Calculations on wurtzite AlN with B on 16.7% of the cation sites ((0001) film at +3% biaxial strain, one quasi-random Al40B8N48 cell, single domain) with r2SCAN+rVV10 yield a frozen-ion piezoelectric constant e33 of -0.33 C/m2, an ionic contribution to the piezoelectric coefficient e33 of 2.54 C/m2 and a C33 (clamped-ion) of 472 GPa.
With r2SCAN+rVV10, we obtain for wurtzite ZnO with Be on 41.7% of the cation sites (stress-free, one quasi-random Zn28Be20O48 cell, single domain) a frozen-ion piezoelectric constant e33 of -0.63 C/m2, an ionic contribution to the piezoelectric coefficient e33 of 1.49 C/m2 and a C33 (clamped-ion) of 387 GPa.
With r2SCAN+rVV10, we obtain for wurtzite Al0.67Sc0.33N doped with 8.33% Ga on the cation sites ((0001) thin film under +3% biaxial strain, one quasirandom Al28Sc16Ga4N48 supercell, monodomain state) a frozen-ion piezoelectric constant e33 of -0.31 C/m2, an ionic contribution to the piezoelectric coefficient e33 of 3.92 C/m2 and a C33 (clamped-ion) of 329 GPa.
Calculations on polar orthorhombic (Pca21) HfO2 with N on 9.38% of the anion sites and compensating vacancies on 4.69% of the O sites (stress-free, Hf32O55N6 cell, single domain, axis 1 the long one and 3 along the polarization as counted from fluorite) with r2SCAN+rVV10 yield a frozen-ion piezoelectric constant e33 of 0.51 C/m2, an ionic contribution to the piezoelectric coefficient e33 of -0.70 C/m2 and a C33 (clamped-ion) of 472 GPa.
Calculations on polar orthorhombic (Pca21) ZrO2 with Nd on 6.25% of the cation sites and compensating vacancies on 1.56% of the O sites ((111) film at 0% biaxial strain, one quasi-random Zr30Nd2O63 cell, single domain, axis 1 the long one and 3 along the polarization as counted from fluorite) with r2SCAN+rVV10 yield a frozen-ion piezoelectric constant e33 of 0.61 C/m2, an ionic contribution to the piezoelectric coefficient e33 of -2.28 C/m2 and a C33 (clamped-ion) of 411 GPa.
Calculations on wurtzite Al0.67Sc0.33N with substitutional Ca (4.17% of cations) and substitutional O (4.17% of anions) (no applied stress, one SQS realization with cell contents Al30Sc16Ca2N46O2, uniformly poled (one domain)) with r2SCAN+rVV10 yield a frozen-ion piezoelectric constant e33 of -0.43 C/m2, an ionic contribution to the piezoelectric coefficient e33 of 3.32 C/m2 and a C33 (clamped-ion) of 346 GPa.
Calculations on wurtzite GaN doped with 4.17% Sc on the cation sites (no applied stress, one SQS realization with cell contents Ga46Sc2N48, uniformly poled (one domain)) with r2SCAN+rVV10 yield a frozen-ion piezoelectric constant e33 of -0.88 C/m2, an ionic contribution to the piezoelectric coefficient e33 of 1.75 C/m2 and a C33 (clamped-ion) of 451 GPa.